With PBEsol+SOC, we obtain for Y2NiGe3 in P6/mmm a density of states within about 0.4 eV of the Fermi level of 0.394 states/eV per atom. Calculations on neutral Ni on the Si site (Ni_Si) in tetragonal ZrNi5Si in P4/mmm, No. 123 (28-atom cell) with WC yield a density of states within about 0.4 eV of the Fermi level of 0.523 states/eV per atom.